DFT results

Within r²SCAN with a full core hole, a hydroxyl's O at interstitial H (charge +1) in amorphous In-Ga-Zn oxide (In:Ga:Zn = 1:1:4) (remark: such values missed their lab check; a learned potential made the glass; some sites include a lasting rearrangement of the glass) is found to have a spectral centroid Ec of the O K-edge absorption over 528–548 eV at 1 eV broadening, calibrated using the measured ZnO peak and averaged over the 4 sites with 1 In + 2 Zn coordination of 539.51 eV, a mean O K-edge centroid energy for O bonded to 3 Zn (3 sites, 528–548 eV window, 1 eV broadening, calibrated against the experimental ZnO peak) of 539.44 eV, an avg. O K-edge XAS ΔE_onset (15 sites, ref. same atom without defect) of 1.76 eV, an O K-edge absorption onset shift relative to the same atom without the defect, minimum over 15 sites of 1.24 eV, a maximum signed shift among 15 sites of the O K-edge NEXAFS onset from that of the same atom in the defect-free cell of 2.39 eV and a 1σ(ΔE_onset) for O K-edge absorption over 15 sites of 0.30 eV. Within r²SCAN+rVV10, tricarbonyl(2,3-dimethylbutadiene)ruthenium adsorbed on a full inhibitor layer of acetic acid (bound by AcOH → C2H3O2* + ½ H2; 6.7 per nm²), less one molecule per cell, on clean copper (111) surface (A = 1.48 nm² per cell) (remark: not checked against measurements; the inhibitors move aside, over an unknown barrier) is found to have a molecular adsorption energy, E(surface + molecule) − E(surface) − E(molecule) of -0.63 eV. Within HSE06-D3(BJ)//r²SCAN+rVV10, the etch step (*Ge)(*Si)SiF2 + HF(g) → (*Ge)SiF3 + *SiH (HF breaking the Si-Si back bond; once the site has reacted with 1 F2; Ge in place of one of the site's Si neighbours) on Si(100)-(2×1):F with one F per dimer atom (simulation cell of 1.18 nm²) (remark: its k-points omit Γ, so the gap may be too wide) is found to have a calculated initial thin-slab band gap including surface states of 1.91 eV, an E_HOMO (slab, before reaction, vs. vacuum) of -7.09 eV, a lowest unoccupied orbital energy of the initial slab on the absolute vacuum scale of -5.18 eV, a calculated thin-slab bandgap (transition state, surface states included) of 1.67 eV and a calculated electronic band gap of the product-adsorbed thin slab, with surface states included of 2.03 eV. hexafluorobutadiene adsorbed on hydroxylated bixbyite Y2O3(111), with 3.1 bridging OH per nm² (coverage 0.52 per nm², reacted: split into C4F5 (on O and Y) and F (on Y), 1 C-F bond opened) was studied in rev-vdW-DF2//r²SCAN+rVV10 (remark: not checked against measurements; other products may be lower), where its ΔE_ads, reactive, from the gas phase (exothermic < 0) equals -3.61 eV.